First-principles data

| Compound | Space group | System | Theory | Remark | Result |
|---|---|---|---|---|---|
| BN | No. 216 | under uniaxial tension along [111], all other stress components relaxed | r2SCAN | - | transverse strain (along [1-10], at 1% tensile strain) -0.1 %; transverse strain (along [1-10], at 2.5% tensile strain) -0.2 %; transverse strain (along [1-10], at 5% tensile strain) -0.3 %; transverse strain (along [1-10], at 7.5% tensile strain) -0.5 %; transverse strain (along [1-10], at 8.8% tensile strain) -0.6 %; transverse strain (along [1-10], at 9.5% tensile strain) -0.6 % |
| NiSi | No. 62 | isostructural with MnP, axes chosen so that b < a < c, pulled parallel to [100], only the axial stress nonzero | r2SCAN | - | transverse strain (along [010], at 1% tensile strain) -0.9 %; transverse strain (along [010], at 2.5% tensile strain) -2.3 %; transverse strain (along [010], at 3.1% tensile strain) -2.7 %; transverse strain (along [010], at 3.8% tensile strain) -3.3 %; transverse strain (along [010], at 4.1% tensile strain) -3.7 % |
| LiNbO3 | No. 161 | LiNbO3 structure, under uniaxial compressive stress along [10-10] | r2SCAN | past the first instability in r2SCAN | transverse strain (perpendicular to the load and to [-12-10], at 18% compressive strain) 6.2 %; transverse strain (perpendicular to the load and to [-12-10], at 20% compressive strain) 7.0 %; transverse strain (perpendicular to the load and to [-12-10], at 21% compressive strain) 7.5 %; transverse strain (perpendicular to the load and to [-12-10], at 22% compressive strain) 8.1 % |
| BaTiO3 | No. 99 | tetragonal perovskite structure, in tension along [001], other stresses relaxed | r2SCAN | in r2SCAN the structure is unstable, or nearly so, even before it's strained | transverse strain (perpendicular to the load and to [100], at 1% tensile strain) -0.2 %; transverse strain (perpendicular to the load and to [100], at 2.5% tensile strain) -0.5 %; transverse strain (perpendicular to the load and to [100], at 5% tensile strain) -1.0 %; transverse strain (perpendicular to the load and to [100], at 7.5% tensile strain) -1.5 %; transverse strain (perpendicular to the load and to [100], at 8.1% tensile strain) -1.6 %; transverse strain (perpendicular to the load and to [100], at 8.8% tensile strain) -1.7 % |
| TiN | No. 225 | under uniaxial tension along [221], all other stress components relaxed | r2SCAN | past the first instability in r2SCAN | transverse strain (perpendicular to the load and to [1-10], at 15% tensile strain) -2.8 %; transverse strain (perpendicular to the load and to [1-10], at 17.5% tensile strain) -3.2 %; transverse strain (perpendicular to the load and to [1-10], at 20% tensile strain) -3.7 %; transverse strain (perpendicular to the load and to [1-10], at 22.5% tensile strain) -4.2 %; transverse strain (perpendicular to the load and to [1-10], at 25% tensile strain) -4.7 %; transverse strain (perpendicular to the load and to [1-10], at 27.5% tensile strain) -5.1 % |
| Rh | No. 225 | tensile axis [100], superimposed isotropic tension held at 2 GPa, remaining stresses relaxed, with the hydrostatically expanded crystal as the stress and strain reference | r2SCAN | run without spin, though a magnetic state lies lower at the highest stress; past the first instability in r2SCAN | transverse strain (along [010], at 27.5% tensile strain) -5.8 %; transverse strain (along [010], at 30% tensile strain) -6.2 %; transverse strain (along [010], at 32.5% tensile strain) -6.5 %; transverse strain (along [010], at 35% tensile strain) -6.7 % |
| Al2O3 | No. 167 | corundum phase, [2-1-10] compression, transverse and shear stresses relaxed | r2SCAN | - | transverse strain (along [01-10], at 0.8% compressive strain) 0.3 %; transverse strain (along [01-10], at 2% compressive strain) 0.6 %; transverse strain (along [01-10], at 4% compressive strain) 1.4 %; transverse strain (along [01-10], at 6% compressive strain) 2.2 %; transverse strain (along [01-10], at 8% compressive strain) 3.2 %; transverse strain (along [01-10], at 10% compressive strain) 4.5 % |
| AlN | P63mc | ordered alloy with Ga on 1 of 4 Al sites, wurtzite structure, neutral Al3GaN4 cell of symmetry P3m1, Ga fills whole (0001) planes, in tension along [0001], other stresses relaxed | r2SCAN | - | transverse strain (perpendicular to the load and to [2-1-10], at 1% tensile strain) -0.2 %; transverse strain (perpendicular to the load and to [2-1-10], at 2.5% tensile strain) -0.4 %; transverse strain (perpendicular to the load and to [2-1-10], at 5% tensile strain) -0.8 %; transverse strain (perpendicular to the load and to [2-1-10], at 7.5% tensile strain) -1.0 %; transverse strain (perpendicular to the load and to [2-1-10], at 10% tensile strain) -1.2 %; transverse strain (perpendicular to the load and to [2-1-10], at 12.5% tensile strain) -1.3 % |
| Mo | No. 229 | [100] compression with full transverse and shear relaxation | r2SCAN | - | transverse strain (perpendicular to the load and to [010], at 0.8% compressive strain) 0.2 %; transverse strain (perpendicular to the load and to [010], at 2% compressive strain) 0.5 %; transverse strain (perpendicular to the load and to [010], at 4% compressive strain) 1.1 %; transverse strain (perpendicular to the load and to [010], at 6% compressive strain) 1.6 %; transverse strain (perpendicular to the load and to [010], at 8% compressive strain) 2.3 %; transverse strain (perpendicular to the load and to [010], at 10% compressive strain) 3.4 % |
| TiSi2 | No. 70 | C54-type structure, setting with b < a < c, [001] tensile loading, remaining stresses relaxed to zero | r2SCAN | past the first instability in r2SCAN | transverse strain (along [100], at 10% tensile strain) -0.7 %; transverse strain (along [100], at 12.5% tensile strain) -1.0 %; transverse strain (along [100], at 15% tensile strain) -1.3 %; transverse strain (along [100], at 17.5% tensile strain) -1.5 %; transverse strain (along [100], at 20% tensile strain) -2.0 %; transverse strain (along [100], at 22.5% tensile strain) -2.4 % |
| Ir | Fm-3m | under a constant hydrostatic pressure of 8 GPa, in tension along [100], other stresses relaxed, stress and strain counted from the hydrostatic state | r2SCAN | past the first instability in r2SCAN | transverse strain (perpendicular to the load and to [010], at 12.5% tensile strain) -2.9 %; transverse strain (perpendicular to the load and to [010], at 15% tensile strain) -3.4 %; transverse strain (perpendicular to the load and to [010], at 17.5% tensile strain) -3.9 %; transverse strain (perpendicular to the load and to [010], at 20% tensile strain) -4.4 %; transverse strain (perpendicular to the load and to [010], at 22.5% tensile strain) -4.9 %; transverse strain (perpendicular to the load and to [010], at 25% tensile strain) -5.3 % |
| GaN | P63mc | ordered alloy with Fe on 1 of 8 Ga sites, wurtzite structure, neutral Ga7FeN8 cell of symmetry P3m1, in tension along [0001], other stresses relaxed | r2SCAN | - | transverse strain (along [2-1-10], at 1% tensile strain) -0.2 %; transverse strain (along [2-1-10], at 2.5% tensile strain) -0.5 %; transverse strain (along [2-1-10], at 5% tensile strain) -0.9 %; transverse strain (along [2-1-10], at 7.5% tensile strain) -1.2 %; transverse strain (along [2-1-10], at 10% tensile strain) -1.5 %; transverse strain (along [2-1-10], at 12.5% tensile strain) -1.6 % |
| Si | No. 227 | under uniaxial tension along [221], all other stress components relaxed | r2SCAN | - | transverse strain (along [1-10], at 15% tensile strain) -0.9 %; transverse strain (along [1-10], at 17.5% tensile strain) -1.0 %; transverse strain (along [1-10], at 20% tensile strain) -0.9 %; transverse strain (along [1-10], at 22.5% tensile strain) -1.0 %; transverse strain (along [1-10], at 25% tensile strain) -0.9 %; transverse strain (along [1-10], at 27.5% tensile strain) -0.6 % |
| C | No. 227 | [110] compression with full transverse and shear relaxation | r2SCAN | - | transverse strain (perpendicular to the load and to [001], at 22.8% compressive strain) 2.1 %; transverse strain (perpendicular to the load and to [001], at 24% compressive strain) 4.0 %; transverse strain (perpendicular to the load and to [001], at 24.5% compressive strain) 4.6 %; transverse strain (perpendicular to the load and to [001], at 25% compressive strain) 6.6 %; transverse strain (perpendicular to the load and to [001], at 26% compressive strain) 14.4 % |
| SiO2 | No. 152 | α-quartz type, under purely uniaxial tensile stress along [0001] | r2SCAN | - | transverse strain (perpendicular to the load and to [2-1-10], at 13.8% tensile strain) -1.7 %; transverse strain (perpendicular to the load and to [2-1-10], at 15% tensile strain) -2.2 %; transverse strain (perpendicular to the load and to [2-1-10], at 17.5% tensile strain) -3.1 %; transverse strain (perpendicular to the load and to [2-1-10], at 20% tensile strain) -4.1 %; transverse strain (perpendicular to the load and to [2-1-10], at 22.5% tensile strain) -5.0 %; transverse strain (perpendicular to the load and to [2-1-10], at 25% tensile strain) -5.8 % |
| Cu | No. 225 | stretched along [111] with all other stress components relaxed to a constant 4 GPa hydrostatic pressure, stress and strain in excess of their hydrostatic values | r2SCAN | - | transverse strain (along [1-10], at 1% tensile strain) -0.3 %; transverse strain (along [1-10], at 2.5% tensile strain) -0.6 %; transverse strain (along [1-10], at 5% tensile strain) -1.1 %; transverse strain (along [1-10], at 7.5% tensile strain) -1.5 %; transverse strain (along [1-10], at 10% tensile strain) -1.9 % |
| WSi2 | I4/mmm | C11b structure, in tension along [001], other stresses relaxed | r2SCAN | past the first instability in r2SCAN | transverse strain (perpendicular to the load and to [100], at 10% tensile strain) -1.6 %; transverse strain (perpendicular to the load and to [100], at 12.5% tensile strain) -1.9 %; transverse strain (perpendicular to the load and to [100], at 15% tensile strain) -2.3 %; transverse strain (perpendicular to the load and to [100], at 17.5% tensile strain) -2.6 %; transverse strain (perpendicular to the load and to [100], at 20% tensile strain) -2.8 % |
| TaN | No. 225 | under uniaxial tension along [111], all other stress components relaxed | r2SCAN | in r2SCAN the structure is unstable, or nearly so, even before it's strained | transverse strain (perpendicular to the load and to [1-10], at 45% tensile strain) -8.4 %; transverse strain (perpendicular to the load and to [1-10], at 47.5% tensile strain) -8.5 %; transverse strain (perpendicular to the load and to [1-10], at 50% tensile strain) -8.6 %; transverse strain (perpendicular to the load and to [1-10], at 52.5% tensile strain) -8.7 %; transverse strain (perpendicular to the load and to [1-10], at 55% tensile strain) -8.7 %; transverse strain (perpendicular to the load and to [1-10], at 57.5% tensile strain) -8.8 % |
| PtAl2 | No. 225 | cubic fluorite phase, [110] tensile loading, zero lateral and shear stresses | r2SCAN | past the first instability in r2SCAN | transverse strain (along [001], at 20% tensile strain) -3.6 %; transverse strain (along [001], at 21.2% tensile strain) -2.2 %; transverse strain (along [001], at 21.9% tensile strain) -1.7 % |
| CdTe | No. 216 | under uniaxial tension along [100], all other stress components relaxed | r2SCAN | - | transverse strain (along [010], at 30% tensile strain) -8.7 % |
| Al | No. 225 | under uniaxial tension along [110], all other stress components relaxed | r2SCAN | - | transverse strain (along [001], at 1% tensile strain) -0.4 %; transverse strain (along [001], at 2.5% tensile strain) -0.9 %; transverse strain (along [001], at 5% tensile strain) -1.8 %; transverse strain (along [001], at 7.5% tensile strain) -2.8 %; transverse strain (along [001], at 10% tensile strain) -4.0 %; transverse strain (along [001], at 12.5% tensile strain) -5.3 % |
| RuAl | Pm-3m | in tension along [111], other stresses relaxed | r2SCAN | run without spin, though a magnetic state lies lower at the highest stress; past the first instability in r2SCAN | transverse strain (perpendicular to the load and to [1-10], at 15% tensile strain) -3.6 %; transverse strain (perpendicular to the load and to [1-10], at 17.5% tensile strain) -4.2 %; transverse strain (perpendicular to the load and to [1-10], at 20% tensile strain) -4.9 %; transverse strain (perpendicular to the load and to [1-10], at 22.5% tensile strain) -5.5 %; transverse strain (perpendicular to the load and to [1-10], at 25% tensile strain) -6.0 %; transverse strain (perpendicular to the load and to [1-10], at 27.5% tensile strain) -6.6 % |
| MoP | No. 187 | WC-type crystal, [2-1-10] tensile test, cell otherwise free to relax | r2SCAN | - | transverse strain (along [0001], at 15% tensile strain) -3.6 %; transverse strain (along [0001], at 17.5% tensile strain) -4.5 %; transverse strain (along [0001], at 20% tensile strain) -5.3 %; transverse strain (along [0001], at 22.5% tensile strain) -6.1 %; transverse strain (along [0001], at 25% tensile strain) -6.2 % |
| Ru | P63/mmc | in compression along [10-10], other stresses relaxed | r2SCAN | - | transverse strain (along [-12-10], at 0.8% compressive strain) 0.2 %; transverse strain (along [-12-10], at 2% compressive strain) 0.6 %; transverse strain (along [-12-10], at 4% compressive strain) 1.3 %; transverse strain (along [-12-10], at 6% compressive strain) 2.1 %; transverse strain (along [-12-10], at 8% compressive strain) 3.3 %; transverse strain (along [-12-10], at 10% compressive strain) 5.0 % |